First-principles data

Formula	Symmetry	Theory	Result
Cu3SeF2	Immm	GGA-PBEsol	formation enthalpy -0.66 eV per atom
SrPtZn2Ga	Imm2	PET-MAD-S 1.6 (machine-learned potential)	isotropic shear modulus μ (Hill approximation) 23.77 GPa; E_Hill 63.84 GPa; VRH Poisson's ratio 0.343; longitudinal wave speed c_L in a polycrystal 3.536 km s⁻¹; S-wave velocity of the polycrystalline material 1.729 km s⁻¹; Debye temperature derived from elastic moduli 212.4 K
Hf2N2S	P6_3/mmc	PET-MAD-S 1.6 (machine-learned potential)	isotropic shear modulus μ (Hill approximation) 61.86 GPa; E_Hill 165.4 GPa; C11 270.3 GPa; C12 169.0 GPa; C13 93.40 GPa; C33 275.8 GPa
MgAuZn2	I4/mmm	r²SCAN	D(E) averaged from about 0.2 eV below to about 0.2 eV above E_F 0.191 states/eV per atom; average Fermi velocity 11.15 10⁵ m/s; unscreened plasma energy averaged over polarisation directions 6.863 eV; in-plane Drude plasma frequency 7.380 eV; Drude plasma energy ħω_p along the c axis 5.691 eV; ρ × λ (directional average) 13.37 10⁻¹⁶ Ω m²